DFT results

At the ωB97M-V/SMD//B3LYP-D4 level, Si–N bond cleavage in SiF3-NHSiH3 (silicon nitride cluster model) via acid hydrolysis with aqueous H3O⁺ (plus 4 explicit H2O, etchant conc. 1 M, proceeding associatively) (remark: this method missed its lab check; probably too high, as the hydronium must stay beside the bond) shows an electronic energy of the reactant complex relative to the separated reactants of -25.4 kJ/mol, an electronic energy of the first transition state relative to the separated reactants (Si-O forms) of -28.2 kJ/mol, an electronic energy of the first intermediate relative to the separated reactants (adduct) of -34.7 kJ/mol, an electronic energy of the second transition state relative to the separated reactants (2 H transfers) of -24.3 kJ/mol, an electronic energy of the second intermediate relative to the separated reactants (adduct) of -70.7 kJ/mol and an electronic energy of the product complex relative to the separated reactants of -111.9 kJ/mol.
At the ωB97M-V/SMD//B3LYP-D4 level, Si–C bond breaking by HF2⁻ ions in aqueous solution for SiF3–C2H5, a cluster model of an unexposed or plasma-treated low-k dielectric film (plus 3 explicit H2O, etchant conc. 1 M, proceeding associatively) (remark: this method missed its lab check) shows an electronic energy of the reactant complex relative to the separated reactants of -25.0 kJ/mol, an electronic energy of the first transition state relative to the separated reactants (Si-F forms) of -26.7 kJ/mol, an electronic energy of the first intermediate relative to the separated reactants (adduct) of -59.9 kJ/mol, an electronic energy of the second transition state relative to the separated reactants (Si-F forms and H transfer) of -31.9 kJ/mol, an electronic energy of the second intermediate relative to the separated reactants (adduct) of -43.0 kJ/mol and an electronic energy of the third transition state relative to the separated reactants (Si-C breaks and H transfer) of 43.8 kJ/mol.
According to ωB97M-V/SMD//B3LYP-D4, the wet-etch step in which aqueous HF2⁻ breaks the Sc-O bond of the Sc2O3 cluster model Sc(OH)2(H2O)-OSc(OH)2(H2O) (3 added explicit waters, c(etchant) = 1 mol/L, via initial addition of the new group to the metal) (remark: this method missed its lab check; includes the metal's uptake of water; the metal may hold too few waters; forms with a further bridge, which can be much lower, were left out) has an electronic energy of the reactant complex relative to the separated reactants of -171.7 kJ/mol, an electronic energy of the first transition state relative to the separated reactants (Sc-F forms) of -154.2 kJ/mol, an electronic energy of the second transition state relative to the separated reactants (Sc-F forms) of -191.5 kJ/mol and an electronic energy of the third transition state relative to the separated reactants (Sc-O breaks) of -190.6 kJ/mol.
At the ωB97M-V/SMD//B3LYP-D4 level, Si(OH)3-Si(SiH3)(GeH3)2 as a SiGe cluster model, Si-Si bond oxidized by CH3CO3H(aq) (1 M etchant, +3 explicit H2O, multi-step oxidation) (remark: this method missed its lab check) shows an electronic energy of the reactant complex relative to the separated reactants of -55.8 kJ/mol, an electronic energy of the first transition state relative to the separated reactants (Si-O forms and H transfer) of 5.2 kJ/mol, an electronic energy of the first intermediate relative to the separated reactants (adduct) of -12.2 kJ/mol, an electronic energy of the second transition state relative to the separated reactants (H transfer) of -11.6 kJ/mol, an electronic energy of the second intermediate relative to the separated reactants (adduct) of -31.3 kJ/mol and an electronic energy of the third transition state relative to the separated reactants (Si-O forms, Si-Si breaks, O-O breaks and H transfer) of -4.4 kJ/mol.
According to ωB97M-V/SMD//B3LYP-D4, the aqueous cleavage of the Si-H bond of Si-H on the dimer of a nine-atom cage cut from Si(100) and capped with H (a cluster model of silicon) by water (helped by NH3) (3 further explicit waters, etchant at 1 mol/L, associative path) (remark: this method missed its lab check) has an electronic energy of the reactant complex relative to the separated reactants of -27.3 kJ/mol, an electronic energy of the first transition state relative to the separated reactants (Si-O forms and H transfer) of 15.4 kJ/mol, an electronic energy of the intermediate relative to the separated reactants (adduct) of 1.3 kJ/mol, an electronic energy of the second transition state relative to the separated reactants (Si-H breaks and 2 H transfers) of 58.3 kJ/mol and an electronic energy of the product complex relative to the separated reactants of -59.3 kJ/mol.
According to ωB97M-V/SMD//B3LYP-D4, the aqueous cleavage of the Sn-O bond of Sn(OH)3-OZn(OH)(H2O)2 (a cluster model of an oxide of In, Ga, Zn or Sn, such as IGZO or ITO) by acid hydrolysis with H3O⁺ (3 further explicit waters, etchant at 1 mol/L, hydrolysis) (remark: this method missed its lab check; includes the metal's uptake of water; the metal may hold too few waters; forms with a further bridge, which can be much lower, were left out) has an electronic energy of the reactant complex relative to the separated reactants of -202.4 kJ/mol and an electronic energy of the transition state relative to the separated reactants (Sn-O breaks and H transfer) of -146.3 kJ/mol.
According to ωB97M-V/SMD//B3LYP-D4, the aqueous cleavage of the Si-O bond of Si(OH)F2-OSiH3 (a cluster model of SiO2) by H3PO4 (1 further explicit water, etchant at 1 mol/L, associative path) (remark: this method missed its lab check) has an electronic energy of the reactant complex relative to the separated reactants of -43.1 kJ/mol, an electronic energy of the first transition state relative to the separated reactants (Si-O forms) of -34.9 kJ/mol, an electronic energy of the first intermediate relative to the separated reactants (adduct) of -42.8 kJ/mol, an electronic energy of the second transition state relative to the separated reactants (H transfer) of -13.2 kJ/mol, an electronic energy of the second intermediate relative to the separated reactants (adduct) of -17.6 kJ/mol and an electronic energy of the third transition state relative to the separated reactants (Si-O breaks) of -12.6 kJ/mol.
At the ωB97M-V/SMD//B3LYP-D4 level, hydrolysis of the Ta–O bond in the Ta2O5 cluster model TaO(OH)2-OTaO(OH)2 by H2O in aqueous solution (no explicit water beyond the model, etchant concentration 1 mol·L⁻¹, hydrolysis mechanism) (remark: this method missed its lab check; includes the metal's uptake of water; the metal may hold too few waters; forms with a further bridge, which can be much lower, were left out) shows an electronic energy of the reactant complex relative to the separated reactants of -50.2 kJ/mol, an electronic energy of the transition state relative to the separated reactants (Ta-O breaks) of -3.1 kJ/mol and an electronic energy of the product complex relative to the separated reactants of -7.7 kJ/mol.